First-principles data

With rev-vdW-DF2, we obtain for the bond scission of adsorbed CH₃CH₂CH₂CH that gives CH₃CH₂CH₂C* and H* on ruthenium (101̄5) a length of the breaking C-H bond in the transition state of 1.58 Å, an imaginary frequency of the transition state (magnitude, rigid slab) of 683 cm-1, a transition-state net Bader charge of the adsorbate of -0.40 e and a change in forward activation energy on including zero-point energy of -0.08 eV.